Calculated properties

At the r2SCAN+rVV10 level, RbNa<sub>2</sub>BiI<sub>6</sub> in R3 shows a rubidium electric field gradient (V<sub>zz</sub>) of 1.37 ×10²¹ V/m², an EFG asymmetry (Rb) of 0.00, a modulus of the rubidium nuclear quadrupole coupling e²Qq/h of 4.42 MHz, a max. NQR freq. (Rb) of 2.21 MHz, a bismuth electric field gradient (V<sub>zz</sub>) of -1.46 ×10²¹ V/m² and an EFG asymmetry (Bi) of 0.00.

According to r2SCAN+rVV10, RbLi2PSe4 in I-42m has a rubidium electric field gradient (V<sub>zz</sub>) of 0.067 ×10²¹ V/m², an EFG asymmetry (Rb) of 0.00, a modulus of the rubidium nuclear quadrupole coupling e²Qq/h of 0.217 MHz, a max. NQR freq. (Rb) of 0.108 MHz, a lithium electric field gradient (V<sub>zz</sub>) of 0.123 ×10²¹ V/m² and an EFG asymmetry (Li) of 0.00.

According to r2SCAN+U, Cs<sub>3</sub>Fe<sub>2</sub>F<sub>9</sub> in P6<sub>3</sub>/mmc has an iron electric field gradient (V<sub>zz</sub>) of 2.31 ×10²¹ V/m² and an EFG asymmetry (Fe) of 0.00.

According to r²SCAN, K<sub>2</sub>Cd<sub>2</sub>Si<sub>2</sub>O<sub>7</sub> in P-31m has a silicon electric field gradient (V<sub>zz</sub>) of 3.85 ×10²¹ V/m² and an EFG asymmetry (Si) of 0.00.

At the r²SCAN level, MgNi2Ga3 in Cmcm shows a magnesium electric field gradient (V<sub>zz</sub>) of -2.14 ×10²¹ V/m², an EFG asymmetry (Mg) of 0.96, a modulus of the magnesium nuclear quadrupole coupling e²Qq/h of 10.3 MHz, a max. NQR freq. (Mg) of 2.74 MHz, a nickel electric field gradient (V<sub>zz</sub>) of -1.85 ×10²¹ V/m² and an EFG asymmetry (Ni) of 0.68.

At the r²SCAN level, Ca3WN3 in Cmcm shows a tungsten electric field gradient (V<sub>zz</sub>) of 62.4 ×10²¹ V/m² and an EFG asymmetry (W) of 0.66.

At the r2SCAN+rVV10 level, Rb<sub>4</sub>GeSiS<sub>6</sub> in Cm shows a germanium electric field gradient (V<sub>zz</sub>) of -9.41 ×10²¹ V/m², an EFG asymmetry (Ge) of 0.72, a modulus of the germanium nuclear quadrupole coupling e²Qq/h of 44.6 MHz, a max. NQR freq. (Ge) of 7.11 MHz, a silicon electric field gradient (V<sub>zz</sub>) of -3.61 ×10²¹ V/m² and an EFG asymmetry (Si) of 0.80.

According to r²SCAN, ZrPd8Al2 in C2/m has a zirconium electric field gradient (V<sub>zz</sub>) of -1.05 ×10²¹ V/m², an EFG asymmetry (Zr) of 0.56, a modulus of the zirconium nuclear quadrupole coupling e²Qq/h of 4.46 MHz, a max. NQR freq. (Zr) of 1.27 MHz, an aluminum electric field gradient (V<sub>zz</sub>) of -1.13 ×10²¹ V/m² and an EFG asymmetry (Al) of 0.95.